Calculations on Ba3HfTi2O9 (space group P4mm) with GGA-PBEsol (remark: doubtful: it includes the strain energy of another functional's geometry) yield a formation energy of -3.32 eV per atom.